Simulation summary

Within r2SCAN+rVV10, CuS$_{2}$Cl [P2$_{1}$/c, No. 14] is found to have a layer thickness between outermost atomic planes of 2.85 angstrom, a basal spacing of the crystal of 4.93 angstrom and a shortest distance between atoms in adjacent layers of 3.48 angstrom. Within r2SCAN+rVV10, Cr2Ta2O11 [R-3m] is found to have a layer thickness between outermost atomic planes of 8.77 angstrom, a layer strain upon isolation from the bulk of 0.0 %, a basal spacing of the crystal of 7.93 angstrom and a shortest distance between atoms in adjacent layers of 3.04 angstrom. Within r2SCAN+rVV10, NiMnFeS$_{3}$ [P2$_{1}$/m, No. 11] is found to have a layer thickness between outermost atomic planes of 3.00 angstrom, a layer strain upon isolation from the bulk of 0.0 %, a basal spacing of the crystal of 5.65 angstrom and a shortest distance between atoms in adjacent layers of 3.49 angstrom. Within r2SCAN+rVV10, Ni$_{2}$PTe$_{2}$ [P6$_{3}$/mmc, No. 194] is found to have a layer thickness between outermost atomic planes of 5.27 angstrom, a layer strain upon isolation from the bulk of 0.0 %, a basal spacing of the crystal of 8.89 angstrom and a shortest distance between atoms in adjacent layers of 4.15 angstrom. Within r2SCAN+rVV10, In2Ta3Se6 [P-6m2] is found to have a layer thickness between outermost atomic planes of 20.26 angstrom, a layer strain upon isolation from the bulk of 0.0 %, a basal spacing of the crystal of 23.90 angstrom and a shortest distance between atoms in adjacent layers of 3.64 angstrom. Within r2SCAN+rVV10, CrSe$_{3}$ [P2$_{1}$/c, No. 14] is found to have a layer thickness between outermost atomic planes of 3.74 angstrom, a basal spacing of the crystal of 6.52 angstrom and a shortest distance between atoms in adjacent layers of 3.68 angstrom. Within r2SCAN+rVV10, AgGaP2Se6 [P-31c] is found to have a layer thickness between outermost atomic planes of 3.42 angstrom, a layer strain upon isolation from the bulk of 0.0 %, a basal spacing of the crystal of 6.70 angstrom and a shortest distance between atoms in adjacent layers of 3.83 angstrom. Within r2SCAN+rVV10, LaO(NO3) [Pcca] is found to have a layer thickness between outermost atomic planes of 9.30 angstrom, a basal spacing of the crystal of 9.02 angstrom and a shortest distance between atoms in adjacent layers of 2.89 angstrom. Within r2SCAN+rVV10, RbNbOBr$_{2}$Cl$_{2}$ [C2, No. 5] is found to have a layer thickness between outermost atomic planes of 3.76 angstrom, a basal spacing of the crystal of 6.18 angstrom and a shortest distance between atoms in adjacent layers of 3.70 angstrom. Fe(OH)Br [C2/m, No. 12] was studied in r2SCAN+U+rVV10, where its layer thickness between outermost atomic planes equals 3.75 angstrom, its basal spacing of the crystal equals 5.54 angstrom and its shortest distance between atoms in adjacent layers equals 2.72 angstrom. Within r2SCAN+rVV10, TcOI2 [Immm] is found to have a layer thickness between outermost atomic planes of 3.72 angstrom, a basal spacing of the crystal of 6.62 angstrom and a shortest distance between atoms in adjacent layers of 4.01 angstrom. Within r2SCAN+rVV10, GeP (germanium phosphide) [R-3m, No. 166] is found to have a layer thickness between outermost atomic planes of 4.54 angstrom, a layer strain upon isolation from the bulk of -0.2 %, a basal spacing of the crystal of 7.67 angstrom and a shortest distance between atoms in adjacent layers of 3.77 angstrom.